- gas-phase reaction BH2Br → BHBr + H: ωB97M-V//PBE0-D3(BJ) (remark: not checked against measurements) reaction enthalpy at 298 K 441.1 kJ mol⁻¹
- gas-phase reaction MoCl5 + Si(NH2)(OSiH3)3 → Mo(NHSi(OSiH3)3)Cl4 + HCl, second reactant: a molecular model of an amino group on oxide; surface modeled: silicon oxynitride: PW6B95-D3(BJ)//ωB97X-D3(BJ) (remark: not checked against measurements) enthalpy of reaction at 298 K -35.1 kJ mol⁻¹
- gas-phase reaction ZnMe(vinyl) → ZnHMe + C2H2: ωB97M-V//PBE0-D3(BJ) (remark: not checked against measurements) reaction enthalpy at 298 K 159.3 kJ mol⁻¹, ΔG (298 K, 1 bar) 124 kJ mol⁻¹, ΔG (500 K, 1 bar) 98 kJ mol⁻¹, ΔG (700 K, 1 bar) 71 kJ mol⁻¹
- gas-phase reaction BH2(NMe2) → BH + HNMe2: PBE0-D3(BJ) (remark: not checked against measurements) reaction enthalpy at 298 K 531.4 kJ mol⁻¹, entropy change of the reaction at 298 K and 1 bar 154 J/(mol K)